Relaxed structures from a DFT study of interstitial Cu at the Al core of the 90° Shockley partial in AlAs (F-43m)

They can include metastable forms and reference structures, such as a clean host or a free molecule. Learned potentials proposed many of the starting structures, and made any amorphous part.

The defect in the dipole's cell (Al288As288Cu, charge +1), relaxed in r2SCAN:
577
Lattice="19.6482 -19.728 0.0167 22.0094 19.728 -0.0284 0 0 16.0645" pbc="T T T"
Al 22.727 -16.019 0.015
As 15.681 -13.555 0.01
As 22.632 -13.559 0.009
Al 18.007 -12.731 0.01
As 10.991 -10.266 0.022
As 17.979 -10.267 0.006
Al 20.303 -9.448 0.005
As 20.342 -6.985 0.003
As 27.231 -7.008 0.002
Al 22.662 -6.161 0.002
Al 29.538 -6.219 0.023
Al 8.602 -6.148 0.016
As 29.603 -3.751 0.018
As 36.274 -3.796 -0.007
As 8.5 -3.692 0.018
As 22.795 -3.696 -0.003
Al 3.806 -2.864 0.01
Al 1.087 0.419 0.013
Al 7.84 0.43 0.034
As 35.474 2.834 0.009
As 21.207 2.878 -0.006
As 14.47 3.091 0.007
Al 23.536 3.716 -0.007
Al 37.799 3.711 -0.015
Al 16.755 3.804 0.008
As 30.655 6.117 0.039
As 16.78 6.235 0.009
As 23.642 6.173 0
Al 19.076 7.023 0.001
Al 25.97 6.988 0.005
Al 32.992 6.973 0.004
As 12.158 9.427 -0.006
As 19.077 9.47 0.007
As 26 9.451 0.001
Al 14.461 10.221 0.031
Al 21.377 10.291 -0.003
Al 28.326 10.273 0.012
As 21.325 12.749 -0.008
As 28.291 12.737 -0.006
Al 16.72 13.484 -0.002
Al 23.631 13.57 -0.011
As 23.507 16.028 -0.024
Al 18.88 16.831 -0.023
As 3.423 -0.417 0.073
Al 14.058 0.701 0.144
Al 30.639 3.635 0.1
As 14.429 12.666 0.076
Al 31.919 -3.021 0.231
As 32.474 -0.612 0.744
Al 11.51 0.589 1.471
As 34.775 -0.616 1.75
As 12.259 -3.602 1.867
As 28.851 -0.475 1.942
Al 24.377 0.428 1.933
As 16.976 -16.841 2.013
Al 19.289 -16.011 2.018
As 19.174 -13.554 2.016
As 26.066 -13.521 1.994
Al 14.481 -12.76 2.02
Al 21.485 -12.734 2.016
As 14.478 -10.278 2.013
As 21.453 -10.275 2.011
As 28.34 -10.278 2.001
Al 30.654 -9.522 2.014
Al 9.829 -9.407 2.035
Al 16.815 -9.446 2.016
Al 23.759 -9.448 2.013
As 30.643 -7.089 2.017
As 16.858 -6.975 2.017
As 23.79 -6.992 2.008
As 9.838 -6.914 2.023
Al 19.198 -6.159 2.012
Al 26.1 -6.19 2.007
Al 12.192 -6.088 1.955
As 5.023 -3.672 2.026
As 19.334 -3.696 2.014
As 26.198 -3.726 2
Al 35.147 -3.048 2.018
Al 21.675 -2.86 2.001
Al 28.503 -2.935 2.017
Al 14.69 -2.816 1.971
As 15.193 -0.389 2.022
As 22.025 -0.41 1.983
Al 17.509 0.426 2.005
Al 39.313 0.435 1.969
As 4.226 2.872 2
As 10.98 2.947 1.96
As 17.787 2.879 2.015
As 24.702 2.877 1.992
Al 34.199 3.589 2.021
Al 20.091 3.711 2.011
Al 27.067 3.682 2.002
Al 6.484 3.763 1.974
Al 13.259 3.813 1.991
As 34.151 6.085 2.003
As 13.301 6.242 2.014
As 20.188 6.169 2.011
As 27.146 6.15 2.009
Al 8.715 7.012 1.968
Al 15.615 6.996 2.019
Al 22.497 7.003 2.01
As 15.615 9.437 2.035
As 29.516 9.446 2.022
As 22.526 9.464 2.008
Al 17.912 10.258 2.017
Al 24.842 10.29 2.008
As 17.867 12.71 2.017
As 24.808 12.755 2.001
Al 20.157 13.55 2.002
Al 27.128 13.59 2.005
As 20.034 16.008 1.987
Al 22.32 16.851 1.983
As 21.981 19.305 1.985
Al 32.933 -6.308 2.125
Al 7.346 -2.8 2.059
Al 4.621 0.425 2.058
Al 29.49 6.961 2.051
As 7.003 -0.348 2.181
As 31.768 2.783 2.155
As 32.889 -3.871 2.267
Al 31.08 0.413 2.478
As 11.83 -0.42 3.704
Al 11.187 -2.797 3.93
As 38.109 -0.422 3.918
Al 27.704 0.416 3.898
Al 35.733 0.419 3.887
As 20.441 -16.849 4.024
Al 22.742 -16.02 4.029
As 15.679 -13.564 4.023
As 22.631 -13.565 4.023
Al 18.006 -12.737 4.022
Al 24.928 -12.74 4.02
As 10.994 -10.276 4.035
As 17.982 -10.274 4.019
As 24.886 -10.29 4.018
Al 20.304 -9.454 4.019
Al 27.19 -9.498 4.014
Al 13.319 -9.407 4.015
As 27.187 -7.058 4.017
As 20.345 -6.993 4.015
As 13.341 -6.916 3.995
Al 29.5 -6.341 4.026
Al 22.662 -6.163 4.014
Al 15.698 -6.117 4.017
Al 8.681 -6.016 4.034
As 29.491 -3.921 4.009
As 36.281 -3.772 4.049
As 22.789 -3.704 4.008
As 15.799 -3.643 4.021
As 8.705 -3.495 4.037
Al 3.786 -2.874 4.025
Al 18.187 -2.85 4.015
Al 25.107 -2.883 4.005
As 3.432 -0.422 4.02
As 25.403 -0.426 3.974
Al 1.113 0.425 3.998
Al 14.108 0.424 4.05
Al 20.907 0.425 4.012
As 28.218 2.839 4.032
As 14.34 2.884 3.982
As 21.22 2.876 4.014
As 35.452 2.861 4.009
As 7.565 3.018 4.003
Al 16.643 3.701 4.013
Al 23.549 3.711 4.004
Al 37.795 3.703 3.987
Al 9.86 3.802 3.988
As 9.861 6.24 3.973
As 16.73 6.156 4.024
As 23.656 6.175 4.012
Al 12.16 7.024 4.018
Al 19.035 6.978 4.017
Al 25.984 7.002 4.015
Al 32.993 6.961 4.019
As 19.058 9.433 4.02
As 12.152 9.458 4.022
As 26.026 9.475 4.013
Al 21.359 10.271 4.016
Al 28.355 10.318 4.021
As 21.314 12.731 4.01
As 28.358 12.807 4.007
Al 16.721 13.5 4.034
Al 23.62 13.558 4.006
As 23.492 16.016 3.993
Al 18.877 16.852 3.985
As 18.551 -0.404 4.051
As 30.651 6.11 4.082
Al 14.467 10.211 4.051
As 14.447 12.646 4.093
Al 30.625 3.628 4.15
Al 31.701 -3.045 4.27
Al 8.035 0.618 4.266
As 31.187 -0.626 4.803
Al 10.356 0.608 5.373
As 28.876 -0.621 5.779
As 34.803 -0.481 5.926
Al 39.294 0.423 5.936
As 16.957 -16.85 6.025
Al 19.278 -16.022 6.031
As 19.167 -13.562 6.033
As 26.065 -13.523 6.043
Al 14.516 -12.721 6.031
Al 21.481 -12.743 6.033
As 14.495 -10.251 6.019
As 21.445 -10.283 6.03
As 28.341 -10.277 6.025
Al 23.752 -9.46 6.025
Al 30.649 -9.502 6.049
Al 9.831 -9.405 6.042
Al 16.827 -9.434 6.024
As 16.868 -6.97 6.014
As 23.775 -7.006 6.025
As 9.841 -6.911 6.038
Al 19.204 -6.157 6.02
Al 26.086 -6.222 6.029
Al 12.189 -6.069 6.021
As 26.159 -3.768 6.023
As 5.003 -3.701 6.023
As 19.339 -3.698 6.013
As 12.25 -3.577 6.023
Al 28.466 -3.042 6.006
Al 21.679 -2.864 6.016
Al 35.123 -2.945 6.038
Al 7.314 -2.81 6.032
As 22.029 -0.416 6.014
Al 24.352 0.44 5.998
As 4.216 2.877 6.027
As 10.99 2.93 5.951
As 17.756 2.869 6.022
As 24.687 2.887 6.019
Al 13.273 3.738 5.997
Al 20.073 3.699 6.016
Al 27.038 3.705 6.018
Al 6.485 3.758 6.036
As 13.296 6.186 6.008
As 20.179 6.16 6.023
As 27.137 6.168 6.029
As 34.199 6.163 6.026
Al 8.716 7.008 5.995
Al 15.6 6.977 6.034
Al 22.492 6.991 6.019
As 22.521 9.453 6.021
As 29.513 9.464 6.036
Al 17.911 10.24 6.029
Al 24.838 10.277 6.02
As 17.876 12.69 6.029
As 24.8 12.74 6.012
Al 20.158 13.553 6.016
Al 27.118 13.57 6.01
As 20.034 16.017 5.997
Al 22.322 16.857 5.999
As 21.996 19.316 5.973
As 30.641 -7.065 6.055
Al 32.942 -6.3 6.112
Al 14.665 -2.796 6.055
As 6.744 -0.409 6.096
Al 4.469 0.417 6.061
Al 17.389 0.423 6.064
Al 34.276 3.699 6.051
Al 29.479 6.985 6.065
As 15.611 9.422 6.055
As 32.906 -3.86 6.198
As 15.005 -0.35 6.177
As 31.945 2.835 6.173
Al 32.592 0.456 6.489
As 10.214 -0.415 7.664
Al 10.832 -2.795 7.934
As 25.56 -0.42 7.946
Al 27.943 0.421 7.913
Al 35.957 0.399 7.887
As 20.433 -16.851 8.042
Al 22.731 -16.02 8.047
As 15.681 -13.555 8.042
As 22.635 -13.56 8.043
Al 18.007 -12.729 8.042
Al 24.924 -12.701 8.037
As 17.979 -10.265 8.037
As 24.9 -10.253 8.037
Al 27.213 -9.468 8.038
Al 13.327 -9.429 8.031
Al 20.302 -9.447 8.037
As 13.369 -6.954 8.007
As 20.341 -6.984 8.034
As 27.231 -7.011 8.04
Al 22.661 -6.16 8.033
Al 8.608 -6.13 8.049
Al 15.719 -6.147 8.028
As 36.274 -3.797 8.025
As 8.514 -3.673 8.048
As 15.852 -3.689 8.021
As 22.793 -3.696 8.028
Al 3.808 -2.865 8.041
Al 18.215 -2.867 8.027
Al 25.117 -2.867 8.023
As 18.588 -0.425 8.017
As 38.258 -0.434 7.974
Al 1.091 0.419 8.043
Al 20.907 0.426 8.009
As 35.474 2.834 8.042
As 7.631 2.878 8.014
As 21.206 2.877 8.026
As 28.249 2.86 8.004
As 14.414 3.015 8.022
Al 23.535 3.716 8.025
Al 37.799 3.711 8.018
Al 9.885 3.764 7.961
Al 16.699 3.762 8.033
As 9.861 6.204 7.994
As 16.761 6.202 8.041
As 23.642 6.174 8.031
Al 12.165 6.986 8.017
Al 19.058 7.006 8.034
Al 25.971 6.99 8.037
Al 32.992 6.974 8.036
As 12.157 9.423 8.026
As 19.07 9.456 8.04
As 26.003 9.453 8.033
Al 21.37 10.284 8.029
Al 28.329 10.278 8.044
As 21.323 12.744 8.025
As 28.298 12.744 8.026
Al 16.719 13.483 8.031
Al 23.629 13.567 8.021
As 23.507 16.027 8.008
Al 18.88 16.83 8.009
As 10.991 -10.264 8.055
Al 29.537 -6.219 8.057
As 29.603 -3.751 8.051
As 3.427 -0.418 8.097
Al 7.927 0.406 8.059
Al 30.639 3.636 8.132
As 30.655 6.118 8.071
Al 14.459 10.218 8.063
As 14.429 12.664 8.108
Al 31.918 -3.021 8.264
Al 13.989 0.615 8.268
As 32.473 -0.612 8.776
Al 11.66 0.587 9.361
As 34.774 -0.617 9.782
As 12.26 -3.581 9.885
As 10.992 2.91 9.949
As 16.976 -16.841 10.045
Al 19.289 -16.01 10.049
As 19.174 -13.554 10.047
As 26.071 -13.527 10.03
Al 21.485 -12.733 10.047
As 14.478 -10.277 10.045
As 21.452 -10.274 10.043
As 28.345 -10.299 10.042
Al 30.653 -9.527 10.046
Al 16.814 -9.446 10.047
Al 23.758 -9.448 10.045
As 30.642 -7.093 10.05
As 16.858 -6.975 10.049
As 23.789 -6.991 10.041
Al 19.196 -6.159 10.044
Al 26.099 -6.189 10.041
Al 12.193 -6.067 9.982
As 19.334 -3.695 10.045
As 26.196 -3.725 10.032
Al 35.146 -3.049 10.05
Al 21.675 -2.859 10.033
Al 28.501 -2.935 10.049
Al 14.704 -2.816 10.011
As 28.849 -0.475 9.974
As 22.034 -0.41 10.009
Al 24.383 0.429 9.962
Al 39.313 0.434 9.999
As 4.228 2.871 10.035
As 17.78 2.873 10.038
As 24.705 2.878 10.022
Al 20.084 3.71 10.039
Al 27.068 3.683 10.034
Al 6.489 3.757 9.994
Al 13.25 3.802 10.008
As 34.151 6.085 10.035
As 13.303 6.233 10.04
As 20.186 6.167 10.041
As 27.147 6.152 10.041
Al 8.728 6.985 10.012
Al 15.612 6.992 10.048
Al 22.495 7.002 10.04
As 22.525 9.463 10.039
Al 17.911 10.255 10.048
Al 24.842 10.29 10.04
As 17.866 12.708 10.049
As 24.809 12.754 10.032
Al 20.156 13.548 10.034
Al 27.129 13.59 10.036
As 20.033 16.007 10.019
Al 22.319 16.85 10.014
As 21.98 19.304 10.013
Al 14.48 -12.759 10.052
Al 9.83 -9.4 10.066
As 9.842 -6.906 10.054
As 5.024 -3.673 10.058
Al 7.349 -2.804 10.088
As 15.277 -0.419 10.081
Al 4.622 0.424 10.079
Al 17.555 0.415 10.055
Al 34.199 3.589 10.053
Al 29.491 6.964 10.082
As 15.615 9.434 10.066
As 29.518 9.45 10.053
Al 32.932 -6.309 10.157
As 7.003 -0.355 10.188
As 31.767 2.783 10.187
As 32.888 -3.873 10.299
Al 31.078 0.413 10.51
As 11.808 -0.405 11.687
As 38.11 -0.423 11.95
Al 27.704 0.417 11.93
Al 35.733 0.419 11.918
Al 24.926 -12.74 12.049
As 24.886 -10.291 12.05
Al 27.191 -9.502 12.045
Al 13.319 -9.403 12.045
As 27.187 -7.062 12.049
As 20.344 -6.992 12.047
As 13.34 -6.911 12.022
Al 22.66 -6.162 12.046
As 29.49 -3.922 12.041
As 22.788 -3.702 12.04
Al 18.193 -2.85 12.05
Al 25.106 -2.879 12.037
Al 11.197 -2.779 11.954
As 3.427 -0.423 12.041
As 25.403 -0.423 12.007
Al 1.109 0.424 12.026
Al 14.105 0.406 12.049
Al 20.941 0.426 12.049
As 14.341 2.874 12.002
As 21.225 2.879 12.04
As 35.452 2.861 12.041
As 7.566 3.018 12.041
Al 9.884 3.721 11.972
Al 16.644 3.697 12.037
Al 23.552 3.714 12.034
Al 37.794 3.703 12.018
As 9.88 6.176 12.019
As 23.658 6.178 12.042
Al 12.164 7.014 12.042
Al 19.037 6.978 12.047
Al 25.986 7.003 12.046
As 26.027 9.476 12.044
Al 21.359 10.271 12.047
As 21.314 12.73 12.041
As 28.359 12.807 12.039
Al 23.619 13.557 12.037
As 23.491 16.015 12.024
Al 18.876 16.851 12.017
As 20.44 -16.849 12.055
Al 22.739 -16.019 12.059
As 15.679 -13.564 12.054
As 22.629 -13.565 12.055
Al 18.005 -12.736 12.054
As 10.994 -10.275 12.066
As 17.981 -10.274 12.051
Al 20.303 -9.453 12.051
Al 29.5 -6.343 12.057
Al 15.7 -6.123 12.054
Al 8.682 -6.014 12.066
As 36.28 -3.773 12.08
As 15.806 -3.654 12.06
As 8.71 -3.492 12.07
Al 3.784 -2.876 12.055
As 18.603 -0.409 12.091
As 28.218 2.84 12.064
As 30.651 6.111 12.114
As 16.733 6.154 12.053
Al 32.993 6.962 12.05
As 12.15 9.449 12.052
As 19.058 9.433 12.051
Al 14.465 10.208 12.08
Al 28.357 10.319 12.053
As 14.446 12.643 12.124
Al 16.72 13.498 12.065
Al 30.625 3.629 12.182
Al 31.7 -3.046 12.302
Al 7.945 0.613 12.283
As 31.187 -0.626 12.835
Al 10.275 0.537 13.319
As 28.876 -0.621 13.812
As 14.494 -10.251 14.049
As 19.343 -3.7 14.048
Al 28.466 -3.042 14.037
As 34.803 -0.481 13.958
Al 24.36 0.441 14.036
Al 39.294 0.423 13.967
As 11.044 2.923 14.019
Al 20.082 3.703 14.044
Al 13.331 3.768 14.025
As 13.31 6.208 14.039
Al 8.721 6.993 14.019
Al 22.496 6.994 14.049
As 24.798 12.739 14.044
Al 20.159 13.556 14.047
Al 27.117 13.566 14.041
As 20.034 16.019 14.029
Al 22.322 16.859 14.03
As 21.997 19.317 14.004
As 16.956 -16.85 14.056
Al 19.276 -16.022 14.062
As 19.165 -13.563 14.065
As 26.063 -13.519 14.073
Al 14.515 -12.721 14.063
Al 21.478 -12.742 14.064
As 21.444 -10.283 14.061
As 28.344 -10.289 14.053
Al 23.75 -9.459 14.055
Al 30.649 -9.506 14.078
Al 9.832 -9.407 14.073
Al 16.828 -9.437 14.058
As 30.64 -7.068 14.086
As 16.87 -6.974 14.051
As 23.775 -7.005 14.056
As 9.842 -6.913 14.069
Al 32.941 -6.301 14.143
Al 19.206 -6.159 14.055
Al 26.085 -6.219 14.057
Al 12.192 -6.071 14.051
As 26.158 -3.766 14.053
As 4.998 -3.705 14.055
As 12.253 -3.577 14.051
Al 21.682 -2.863 14.051
Al 35.122 -2.946 14.069
Al 7.311 -2.824 14.059
Al 14.673 -2.799 14.088
As 6.708 -0.422 14.13
As 22.041 -0.416 14.058
Al 4.439 0.416 14.09
Al 17.427 0.431 14.079
As 4.213 2.878 14.059
As 17.766 2.879 14.051
As 24.687 2.888 14.051
Al 27.039 3.706 14.05
Al 34.276 3.699 14.083
Al 6.479 3.766 14.069
As 20.184 6.164 14.054
As 27.138 6.169 14.061
As 34.199 6.163 14.057
Al 15.616 6.991 14.062
Al 29.479 6.985 14.097
As 15.616 9.432 14.086
As 22.523 9.455 14.053
As 29.513 9.464 14.068
Al 17.916 10.246 14.06
Al 24.839 10.277 14.051
As 17.877 12.695 14.061
As 32.906 -3.861 14.23
As 15.048 -0.351 14.166
As 31.945 2.835 14.206
Al 32.592 0.455 14.521
Cu 11.89 0.936 15.19
As 10.093 -0.52 15.757
Al 27.944 0.42 15.947
Al 35.958 0.399 15.919
As 13.37 -6.957 16.038
Al 10.838 -2.873 15.983
As 25.563 -0.42 15.984
As 38.26 -0.433 16.006
Al 20.904 0.428 16.046
As 7.633 2.895 16.046
As 28.248 2.86 16.037
Al 9.891 3.774 16.02
As 9.864 6.21 16.027
As 20.43 -16.851 16.073
Al 24.919 -12.697 16.068
As 24.898 -10.25 16.066
Al 27.211 -9.463 16.059
Al 13.327 -9.432 16.063
Al 15.719 -6.148 16.062
As 15.853 -3.687 16.056
Al 18.217 -2.867 16.06
Al 25.118 -2.866 16.055
As 18.58 -0.422 16.055
Al 12.171 6.991 16.05
